Calculated properties

hexagonal Mo2Tl3LiO8 in P63mc was studied in DFT-r2SCAN, where its total magnetic moment per atom equals 0.00 μB per atom.
tetragonal Cd2SeS in I-42d was studied in DFT-HSE06, where its heat of formation equals -0.76 eV atom⁻¹.
hexagonal Sr3BO3P in P63/mmc (temperature: 300, mass of: P, mass: 74.9) was studied in Boltzmann equation in r2SCAN, with P's mass set to 74.9, where its wave-like tunneling fraction of the lattice thermal conductivity at 300 K from the Boltzmann transport equation in r2SCAN with the mass of one element altered equals 5.90 %, its relative weight of four-phonon processes in the scattering of heat-conducting phonons at 300 K after changing the mass of one atomic species (r2SCAN Boltzmann transport) equals 8.5 %, its phonon mean free path at 50% cumulative lattice thermal conductivity at 300 K (BTE, r2SCAN, one element's mass changed) equals 20.3 nm, its κ_ph,a (300 K, r2SCAN BTE, modified mass for one atomic species) equals 2.79 W m-1 K-1, its κ_l,b (300 K, BTE, r2SCAN, mass substitution on one element) equals 2.79 W m-1 K-1 and its c-axis lattice thermal conductivity at 300 K from the Boltzmann transport equation in r2SCAN with the atomic mass of one element altered equals 2.56 W m-1 K-1.
Within r2SCAN, with HSE06's ε∞, Y3CoO6 in Cmc21 is found to have a max. k_t² of 0.2 %, a piezoelectric voltage coefficient g_33 along the direction of its maximum of 21.9 mV m/N, a highest thin-film figure of merit for energy harvesting (e31,f²/ε) of 1.7 GPa and a max. thickness-shear k² of 1.9 %.
Within r2SCAN+rVV10, rhombohedral SnDy4Te3 in R-3m is found to have a compression modulus of 65 GPa.
hexagonal GaNb4GeC2 in P-6m2 was studied in DFT-r2SCAN, where its clean-limit λ_L (r2SCAN, SOC-corrected where applicable) equals 56 nm, its ξ_0 (clean limit, r2SCAN + any SOC correction) equals 1013 nm, its λ × mean-squared phonon energy from r2SCAN (SOC correction included, if any) equals 509 meV², its r2SCAN logarithmically averaged phonon energy ħω_log, with the spin-orbit coupling correction if any equals 23.5 meV and its thermodynamic critical field μ₀H_c(T = 0 K) equals 4 mT.
Within G0W0 with spin-orbit coupling, Bi2In2Se5 in P3m1 is found to have a calculated electronic band gap of 0.43 eV.
Within DFT-r2SCAN, langasite-type SnGa5La3O14 is found to have a compression modulus of 138 GPa.
Within DFT-r2SCAN, Zr5CuIn3 in P-62m is found to have a largest atom-resolved magnetic moment of 0.26 μ_B, a spontaneous magnetization of 0.00 T, a magnitude of the spin polarization at the Fermi level of 0.00 % and an energy by which FM order is favored over the best competing order of -13 meV per magnetic atom.
Within Boltzmann equation in r2SCAN, tetragonal ZnMg3Te4 in I-42m (temperature: 300) is found to have a lattice thermal conductivity (κ_xx + κ_yy + κ_zz)/3 at 300 K (r2SCAN, BTE) of 12.09 W m-1 K-1, a κ_lat along the lowest-conductivity axis (T = 300 K, r²SCAN) of 11.99 W m-1 K-1, a κ_L,max/κ_L,min at 300 K (r2SCAN, BTE) of 1.01, a mean phonon Γ/ω at 300 K (r2SCAN BTE) of 0.90 % and a r2SCAN BTE coherent share of κ_lat at 300 K of 0.73 %.
Within Boltzmann equation in r2SCAN, brownmillerite In2Sr2O5 is found to have a lattice thermal conductivity (κ_xx + κ_yy + κ_zz)/3 at 300 K (r2SCAN, BTE) of 2.50 W m-1 K-1, a smallest principal value of the lattice thermal conductivity tensor at 300 K from the Boltzmann transport equation with r²SCAN of 2.39 W m-1 K-1, a κ_L,max/κ_L,min at 300 K (r2SCAN, BTE) of 1.09, a mean phonon Γ/ω at 300 K (r2SCAN BTE) of 4.05 % and a r2SCAN BTE coherent share of κ_lat at 300 K of 18.55 %.
The (100) surface of Au2ZnAl2 in Pmmn was studied in DFT-r2SCAN, where its surface energy per unit area equals 1.08 J/m².